[r2SCAN+rVV10] Y8SiTe4Se3 [R-3m]: bulk modulus B0 = 72 GPa